DFT results

tungsten selenide WSe2, two-dimensional structure / PBE (remark: without LO-TO splitting) / highest phonon wavenumber at q = 0 (without LO–TO splitting) 300 cm^-1
CaCdGeSe3 (space group P-6) / PET-OMat-S (machine-learned potential) (remark: without LO-TO splitting) / highest phonon wavenumber at q = 0 (without LO–TO splitting) 169 cm^-1